| Compound | Symmetry | Case | Functional | Remark | Result |
|---|---|---|---|---|---|
| orthorhombic Pca2_1 Hf0.5Zr0.5O2 doped with Sn on 6.25% of the cation sites, with uncompensated vacancies on 1.56% of the O sites | - | stress-free, one SQS (Hf15Zr15Sn2O63), homogeneous switching, polar layers become spacers and spacers become polar | r²SCAN | the same calculation in r2SCAN+rVV10 missed its lab check; another path to the same state is lower; real films switch at far lower fields | theoretical intrinsic coercivity from the steepest slope of the polarization-reversal path, forward 10.7 MV/cm; intrinsic coercive field for backward switching, from the steepest slope of the energy path 9.3 MV/cm |
| gaseous Mo(NtBu)2H⁻ | - | triplet, anion of: bis(tert-butylimido)hydridomolybdenum | ωB97M-V//ωB97X-D3(BJ) | the singlet is spin-contaminated, so the true gap may differ much; a ground state's spin is unsure | singlet–triplet electronic energy gap (ES − ET) 0.12 eV |
| Mo | Im-3m | in biaxial tension in (100), equal strains in the plane, free along its normal | r²SCAN | - | mean in-plane true stress σ∥ (biaxial ε = 0.8%) 4.24 GPa; mean in-plane true stress σ∥ (biaxial ε = 2%) 10.2 GPa; mean in-plane true stress σ∥ (biaxial ε = 4%) 18.9 GPa; mean in-plane true stress σ∥ (biaxial ε = 6%) 25.7 GPa; mean in-plane true stress σ∥ (biaxial ε = 8%) 30.3 GPa; mean in-plane true stress σ∥ (biaxial ε = 8.5%) 30.6 GPa |
| cleavage of a bond to H in SiHN(C(CH3)(NCH3))(CH3)* forming SiN(C(CH3)(NCH3))(CH3)* and H* on copper (111) | - | - | rev-vdW-DF2 | this method missed its lab check | activation energy from the adsorbed reactant 0.42 eV |
| gas-phase dissociative ionization e⁻ + BH(OtBu) → B(OtBu) + H⁺ + 2 e⁻ | - | - | ωB97M-V//ωB97X-D3(BJ) | not checked against measurements | thermochemical threshold at 0 K 15.63 eV |
| the reaction SiBr2I* → SiBrI* + Br* on Si-terminated tetragonal MoSi2(112) | - | - | RPBE//rev-vdW-DF2 | not checked against measurements | reaction energy with each species adsorbed separately -0.30 eV |
| ZrO2 + 9.38 at.% Pb (cation basis), orthorhombic Pbca, antipolar, with 4.69% of O sites empty to balance the dopant charge | - | cell and ions relaxed to zero stress, single Zr29Pb3O61 SQS cell | HSE06 on r2SCAN+rVV10 geometries | not checked against measurements | HOMO offset relative to the polar orthorhombic Pca2_1 phase, with levels aligned at the anions 0.03 eV; CBO with respect to the polar Pca21 phase, aligned at the anions 0.01 eV |
| Σ43 (335)[1-10] symmetric tilt grain boundary in fcc Au | - | - | RPBE | the same calculation in r2SCAN missed its lab check; a lower structure may exist | grain-boundary energy, γGB 0.244 J m⁻² |
| alpha-Al2O3 | R-3c | point defect Fe_i, charge state +2, free-carrier scattering neglected, defect concentration 1 × 10²⁰ cm⁻³, directionally averaged | HSE06 (partly with r2SCAN force constants) + T-matrix and Boltzmann transport | the same calculation in r2SCAN missed its lab check on dopants that give free carriers; the defect's scattering is probably a little low | κ_lat at room temperature with defect-induced IFC changes alone (defect mass set to zero) 31.1 W/m·K |
| a free-standing (110) film of 3 cation layers cut from monoclinic (P21/c) Hf0.5Zr0.5O2 | - | Hf and Zr in alternate planes, bare | r2SCAN+rVV10 | not checked against measurements; it may have no barrier to the lower form; only metastable; the k-mesh can miss a band edge | depth of the bulk conduction band minimum below the higher of the two surface vacuum levels 1.66 eV; electron affinity from the bulk CBM at the surface with the lower vacuum level 1.61 eV |
| polar orthorhombic HfO2 | Pca21 | point defect Au_Hf | r²SCAN | the spin is unsure | number of unpaired spins in charge state +1 0.0; number of unpaired spins in charge state 0 1; number of unpaired spins in charge state -1 0.0; number of unpaired spins in charge state -2 1; number of unpaired spins in charge state -3 0.0; Au site-projected magnetic moment inside the PAW augmentation sphere, defect charge 0 0.32 Bohr magnetons |
| HNEt2 adsorbed on bare Co(0001) | - | not dissociated, surface concentration 1.19E14 cm-2 | vdW-DF2 | the same calculation in r2SCAN+rVV10 missed its lab check | electronic adsorption energy ΔE_ads, exothermic negative -0.75 eV |
| the reaction acac* + CH3OH* → Hacac* + CH3O* on Ru(10-15) | - | Hacac: acetylacetone (enol), acac: acetylacetonate | r2SCAN+rVV10//rev-vdW-DF2 | not checked against measurements | reaction energy with each species adsorbed separately -0.23 eV |
| dehydrated a-SiO2 surface carrying free OH groups (1.4 per nm²) alongside strained, exposed Si atoms | - | C atom (in C5H7O2; bonded to O and 2 C; one of 2 alike) of reacted acetylacetone (enol) (split into C5H7O2 (on Si) and H (on O)), adsorption density 0.69 nm⁻² | r2SCAN on r2SCAN+rVV10 geometries | one small patch, and a learned potential made the glass; the surface is metastable, as it has a lower form; other products may be lower; less sure, as electrons probably drifted into a level that the hole pulls down | atoms-in-molecules (AIM) charge on C with the core vacancy present and its charge counted -0.34 e; adsorbate's uptake of Bader electrons in response to core ionisation (overstates the charge transfer) 0.18 |
| amorphous In-Ga-Zn-O (In:Ga:Zn = 5:1:3) | - | O atom (bonded to 1 Ga and 2 Zn; 3.09 Å from the defect) at interstitial H (charge -1; as H on metal; nearest metals In at 1.8 Å, Zn at 1.9 Å, In at 2.7 Å, Zn at 2.8 Å and Zn at 3.6 Å) | r²SCAN | not checked against measurements; a learned potential made the glass; usually not the lowest form at this charge; without the cell's charged background, about 0.2 eV higher per unit of positive charge; with the core hole its sign may differ | O 1s binding energy shift in the initial-state approximation, relative to the O mean in the pristine film -0.32 eV; O 1s binding energy shift in the initial-state approximation, relative to the same atom without the defect -0.18 eV |
| gas-phase addition of HI to WOCl4 to form W(OH)Cl4I | - | - | PBE0-D3(BJ)//ωB97X-D3(BJ) | not checked against measurements | enthalpy of activation at 298 K (singlet pathway, from separated reactants) 81.9 kJ mol⁻¹ |
| amorphous Ta2O5 with 4.7 OH per nm² | - | reaction [C4H9O3P]H* + HfCl4 → [C4H9O3P]HfCl3* + HCl at a full inhibitor layer of butylphosphonic acid (bound by BuPO3H2 + OH* → PC4H10O3* + H2O; 4.7 per nm²), 1.27 nm² cell | optB88-vdW//r2SCAN+rVV10 | not checked against measurements; one patch of a glass that a learned potential made; the slab has a lower form | transition-state level, with the zero of energy at the separated reactants 0.36 eV; reaction barrier from the adsorbed state 1.02 eV; overall energy change of reaction from isolated reactants to isolated products -0.14 eV |
| the gas-phase ion-pair formation e⁻ + SnHI → SnI⁺ + H⁻ + e⁻ | - | - | r2SCAN-D4//ωB97X-D3(BJ) | not checked against measurements | thermochemical threshold at 0 K 8.79 eV |
| the gas-phase ion-pair formation e⁻ + WOBr → WO⁺ + Br⁻ + e⁻ | - | - | B2GP-PLYP-D3(BJ)//ωB97X-D3(BJ) | not checked against measurements | thermochemical threshold at 0 K 8.53 eV |
| pair of neutral Re and Hg atoms in vacuum | - | for the lowest-energy unrestricted determinant found | scalar-relativistic r2SCAN | - | net number of unpaired electrons at 1 Å 3; net number of unpaired electrons at 1.1 Å 3; net number of unpaired electrons at 1.2 Å 3; net number of unpaired electrons at 1.3 Å 3; net number of unpaired electrons at 1.4 Å 3; net number of unpaired electrons at 1.5 Å 3 |
| HCOOH(ads) → CHOH(ads) + O(ads) on the Rh(211) surface | - | - | harmonic transition-state theory on rev-vdW-DF2 | this method missed its lab check on barriers | 200 °C forward rate constant, log10(k/s⁻¹) 2.5; 300 °C forward rate constant, log10(k/s⁻¹) 4.1; 400 °C forward rate constant, log10(k/s⁻¹) 5.2; log10 of the backward rate constant in site⁻¹ s⁻¹ at 300 °C and unit coverages 3.3; log₁₀ of the surface reaction probability per collision from the gas phase at 300 °C -3.7 |
| gas-phase dissociation O2 → O + O | - | parent molecule: oxygen | CCSD(T)//ωB97X-D3(BJ) | not checked against measurements | BDE at 0 K 5.00 eV |
| one excess Zn atom in hydrogenated a-SiCN at 21 at.% H | - | in charge state 0, mean value across supercells | r2SCAN+rVV10 on r2SCAN geometries | not checked against measurements; the glass is a bond-switching model; the guest binds to a flaw of the glass in some cells; may be too low, as a lower state was found; an electronic state is unsure; a lower path may be missing | migration barrier over 10 Å from the lowest-energy site 3.14 eV |
| amorphous In-Ga-Zn-O (In:Ga:Zn = 3:1:2) | - | 12 O atoms (those within 4 Å of the defect) at an O vacancy (charge 0; the missing O was bonded to 2 In and 1 Ga; nearest metals In at 1.7 Å, In at 2.3 Å, Ga at 2.4 Å, Ga at 3.1 Å and Zn at 3.5 Å) | r²SCAN | not checked against measurements; a learned potential made the glass; it may ionize in a larger cell | initial-state contribution to the mean oxygen 1s binding-energy shift from the same atoms in the absence of the defect 0.01 eV |
| Pca2_1 ZrO2 (110) slab in vacuum (8 cation layers) | - | polar along c, each face carrying 5 H2O per 37 Å² surface cell | one-shot HSE06 on r2SCAN+rVV10 orbitals and geometries | not checked against measurements; some molecules are loosely bound and turn easily; sensitive to the arrangement of H; the k-mesh can miss a band edge | ionisation energy (mean of both faces) 6.58 eV; electron affinity averaged over both surfaces 0.81 eV; calculated band gap (counting any surface states) 5.77 eV |
| InGaZnO4 | P2/m | (N_O + N_O) complex, Ga and Zn ordered in rows, charge +3, spin 1/2, on the O site with 2 Ga and 2 Zn at a mean 1.99 Å and the O site with 1 Ga and 3 In at a mean 2.15 Å, about Cs symmetry, nucleus: Ga with 3 O at 1.80 to 1.83 Å and 1 N at 1.98 Å, 2.47 Å from the atom with the most spin | r2SCAN on HSE06 geometries | the isotropic part lacks core polarization; in a test radical the isotropic part was over 25% off the all-electron value | isotropic hyperfine parameter a(⁶⁹Ga) 324 MHz; dipolar hyperfine coupling T(⁶⁹Ga) (A∥ = A_iso + 2T) 26.9 MHz |
| clean TiN(100) surface | - | MoOCl4 adsorbed on a full inhibitor layer of bis(dimethylamino)dimethylsilane (bound by SiMe2(NMe2)2 → SiC4H12N* + C2H6N*; 1.1 per nm²), less one molecule per cell,, supercell area 1.78 nm², p_gas = 10 Pa | transition-state theory on rev-vdW-DF2//r2SCAN+rVV10 | not checked against measurements; its electronic state is in doubt; with estimated vibrations | log10 θ_mol,eq (fractional, non-reactive) at 400 °C 0.0 |
| SiO2 film on the Si(111) substrate in model 2 | - | model's 2 Si atoms bonded to three Si and one H in the Si in a stack | PBEsol on HSE06 geometries | atoms' shifts narrowly missed their lab check; one small model of the interface; the frozen core made Si's shifts 12% too large in test molecules | average initial-state binding-energy shift ΔEB of the Si 2p level from its mean in the silicon interior -0.24 eV; lowest initial-state Si 2p BE shift with respect to the average line position in the Si interior -0.30 eV; highest initial-state Si 2p XPS chemical shift from the mean peak position inside the silicon -0.18 eV |
| anatase TiO2 with 2 La for Ti and 1 O vacancy in 8 formula units | - | lowest arrangement found, stress-free, space group P1, the ideal anatase cell's axes a ≤ b | PBEsol on r2SCAN+rVV10 geometries | not checked against measurements; the anatase cell is probably only metastable; the anatase cell is partly reconstructed | average BEC of Ti along a 5.43 e; mean Born charge of titanium in the b direction 4.78 e; mean Ti Born charge Z* parallel to the c axis 4.70 e; average BEC of La along a 4.63 e; mean Born charge of lanthanum in the b direction 4.25 e; mean La Born charge Z* parallel to the c axis 4.76 e |
| amorphous In-Ga-Zn oxide (In:Ga:Zn = 1:3:6) | - | O atom (bonded to 1 Ga and 2 Zn; 2.99 Å from the defect) at an O vacancy (charge 0; the missing O was bonded to 1 Ga and 3 Zn; nearest metals Ga at 1.6 Å, Zn at 1.6 Å, Zn at 1.9 Å, Zn at 2.5 Å and Zn at 3.3 Å) | r²SCAN | such values missed their lab check; a learned potential made the glass | ¹⁷O C_Q 5.59 MHz; quadrupolar asymmetry parameter ηQ 0.20 |
| gas-phase dissociative electron attachment e⁻ + AsMe2(iPr) → AsMe(iPr)⁻ + CH3 | - | - | B2GP-PLYP-D3(BJ)//ωB97X-D3(BJ) | not checked against measurements | thermochemical threshold at 0 K 1.95 eV |
| NH3* + F* → NH2* + HF* on Si-terminated NbSi2(10-12) | - | - | rev-vdW-DF2 | this method missed its lab check | activation barrier with respect to the separately adsorbed reactants 1.20 eV |